Calculated properties

When CaPtH6 (space group R-3m) is calculated with r2SCAN, the ΔE_f is -0.46 eV atom⁻¹. When Cu2AgAu8 (space group Cmmm) is calculated with r2SCAN, the ħω_p (intraband, unscreened) is 6.62 eV, the smallest principal value of unscreened ħω_p is 6.45 eV, the localised surface plasmon Q factor (−ε_1/ε_2) for 633 nm light is 1.6, the total solar absorptance of an opaque surface is 24 %, the visible light transmittance of a 10 nm film is 43 % and the hyperbolic spectral bandwidth Δ(ħω) is 0.00 eV. We ran r2SCAN on Ti2MnPt9 (space group P4/mmm) and found that its K_0 is 244 GPa. We ran r2SCAN+rVV10 on C14H16MgN2O12 (space group P-1) and found that its energy separation between the two highest valence bands is 0.09 eV.